When a Ga_{Sn} center (site 1 of 2) in Au4Ag5InSn2 in P3m1, no. 156 (1 out of 8) is calculated with r2SCAN-L (remark: doubtful: it includes the strain energy of another functional's geometry), the substitution energy E_sub is -0.44 eV. When a Se_{Si} center in hexagonal diamond Si in P6_3/mmc, no. 194 (1 out of 36) is calculated with PBEsol, the calculated highest occupied to lowest unoccupied eigenvalue gap is 0.000 eV. When the (010) facet of BaHOCl in Pnma, no. 62 (d_slab = 7.1 Å) is calculated with HSE06, the EA is 0.92 eV. When NaCoNi2O6 in C2/m, no. 12 is calculated with HSE12s (remark: doubtful), the effective mass of electrons is 2.81 m0. We ran PBEsol on CrMn2Al in P4/mmm, no. 123 and found that its N(E) within ~0.4 eV of EF is 0.899 states/eV per atom, its spin polarization near the Fermi level is -42.14 %, its G_VRH is 116.1 GPa, its Hill-averaged Young's modulus is 296.4 GPa, its C11 is 389.3 GPa and its C12 is 125.8 GPa. We ran SG4 on Nb5Pt4Cu in P4/mmm, no. 123 (remark: doubtful: it includes the strain energy of another functional's geometry) and found that its ΔHf is -0.50 eV per atom. We ran LDA on WPt2Ni in I4/mmm, no. 139 and found that its calculated energy gap is 0.00 eV. We ran r2SCAN on the (001) facet of SrNiO3 in Pnma, no. 62 (d_slab = 5.3 Å) and found that its EA is 5.18 eV. We ran PET-OMat-S (machine-learned potential) on CdHgSSe in P3m1, no. 156 and found that its bulk elastic modulus is 46 GPa. When Zr6C3O2 in C2/m, no. 12 is calculated with r2SCAN, the ΔHf is -1.72 eV per atom. When the (10-10) facet of HfTiGe in P-62m, no. 189 (d_slab = 12.1 Å) is calculated with HSE06 (remark: doubtful: it includes the strain energy of another functional's geometry), the γ_surf is 2.45 J/m2. We ran PBEsol on the (110) surface of Hf2TaNi in P4/mmm (8.8 Å film) and found that its N(E) within ~0.2 eV of EF is 1.189 states/eV per atom. When HfTi3S8 in R-3m is calculated with MACE-MPA-0 (machine-learned potential), the ΔHf is -1.33 eV per atom. When a B_{C} center (site 2 of 2) in RbKPdC2 in P3m1, no. 156 (1 out of 12) is calculated with r2SCAN, the calculated highest occupied to lowest unoccupied eigenvalue gap is 0.000 eV. We ran r2SCAN on a Si_{As} center in Sc2AsO in R-3m, no. 166 (1 out of 7) and found that its N(E) within ~0.4 eV of EF is 0.363 states/eV per atom. We ran PBEsol on K2MoCl4Br2 in C2/m, no. 12 and found that its volume per atom is 27.4 A^3/atom. When CoAl5 in P-3m1, no. 164 is calculated with PBEsol, the magnetization M is 0.09 μB per atom. We ran HLE17 on monoclinic Ga2S3 in Cc and found that its calculated largest spacing between adjacent energy levels near the Fermi level is 2.326 eV and its calculated highest occupied to lowest unoccupied eigenvalue gap is 2.326 eV. As measured, it has a band gap of 2.8 eV. We ran PBEsol on TiPd3Zn2 in P4/mmm, no. 123 and found that its bulk elastic modulus is 169 GPa. We ran HISS on ZrW2 in P6_3/mmc, no. 194 and found that its N(E) within ~0.4 eV of EF is 0.346 states/eV per atom. We ran r2SCAN on the (100) facet of BaNbRhAs2 in I-4m2, no. 119 (d_slab = 12.2 Å) and found that its average distance from each atom to its closest neighbor is 2.683 Å, its film thickness t from the outermost nuclear positions is 10.55 Å and its closest atom–atom distance is 2.442 Å. We ran r2SCAN on the (100) facet of CaMgIn in P4/nmm, no. 129 (d_slab = 8.9 Å) and found that its γ_surf is 0.80 J/m2. We ran r2SCAN on a neutral V_{C} center in Hf4CN3 in P4/mmm, no. 123 (32-atom supercell, referenced to the pure elements) and found that its formation energy is 2.10 eV. When a Sc_{Y} center in YPd5Sn in P4/mmm, no. 123 (25% Sc doping) is calculated with r2SCAN, the lattice parameter a is 4.090 Å, the c lattice constant is 7.436 Å, the average bond length at the dopant site (12 nearest neighbors) is 2.842 Å and the ΔV_atom/V_atom is -1.161 %.